First-principles data

ordered Zr0.5Ti0.5PtSi in #115 by r2SCAN -> mean atomic volume 17.9 Å³ per atom
Tl2Pb2S3 in #12, -2% (001) biaxial strain by BEEF-vdW -> mean atomic volume 30.9 Å³ per atom
ordered ZnSe0.5S0.25Te0.25 in #6 by r2SCAN -> heat of formation -0.77 eV/atom
WC-type NbN in P-6m2 by HSE06 -> average DOS within approximately ±0.2 eV of the Fermi level 0.032 states/eV per atom
Ta4Nb4NiPd3 in #107 by r2SCAN+SOC -> average DOS within approximately ±0.4 eV of the Fermi level 0.761 states/eV per atom
Ce2Rh in #166 by r2SCAN -> average DOS within approximately ±0.2 eV of the Fermi level 2.545 states/eV per atom, ⟨vF⟩ 1.479 10⁵ m/s
Ca2LaY in P4mm by r2SCAN+D3(BJ) -> heat of formation 0.05 eV/atom
SrMgCu2 in #160 by SevenNet-l3i5 (machine-learned potential) -> lowest ω_opt(Γ) (< 0 if imaginary) 67.48 1/cm
MoPt in P4/mmm by SCAN -> average DOS within approximately ±0.2 eV of the Fermi level 0.767 states/eV per atom, ⟨vF⟩ 4.819 10⁵ m/s
Li3HF2 in #164 by LAK (remark: doubtful: it includes the strain energy of another functional's geometry) -> heat of formation -2.36 eV/atom
TiNbMo3 in #160 by PBEsol (remark: without LO-TO splitting) -> maximum zone-center phonon frequency (no LO-TO splitting) 271 1/cm
In5As4Sb in R3m by PET-OMAD-S (machine-learned potential) -> lowest ω_opt(Γ) (< 0 if imaginary) 27.47 1/cm